* Ba2H3Br (space group P-3m1): evGW@r2SCAN (remark: doubtful: differences from other cells or methods may come from unequal k-meshes, smearings or other settings) computed band gap 4.53 eV
* orthorhombic ordered Mg₀.₂₅Cd₀.₇₅S₀.₅Se₀.₅ (space group No. 42): LDA mean atomic volume 25.5 Å³/atom
* tetragonal ordered Cs₀.₂₅K₀.₂₅Rb₀.₅LiTe (space group No. 107), (001) biaxial strain, ε = +1.5%: r2SCAN mean atomic volume 33.4 Å³/atom
* rhombohedral KBiSeTe (space group No. 160): HSE06 effective mass of electrons 0.18 mₑ
* orthorhombic ZrSi₂C₃ (space group No. 44): B3LYP computed Eg (direct) 1.722 eV
* tetragonal NbAlN₂ (space group No. 141): PET-OMat-S (machine-learned potential) bulk elastic modulus 269 GPa
* hexagonal Zn₆InSn (space group No. 187): AM05 (remark: doubtful) density of electronic states g(E) within roughly 0.2 eV on either side of the Fermi level 0.343 states/eV per atom
* In2Al2SbAs3 (space group P-4m2), -0.75% uniaxial strain along [001]: MACE-MPA-0 (machine-learned potential) strain-induced change in total energy 0.199 meV atom⁻¹, σ_uniaxial (tensile > 0) -0.303 GPa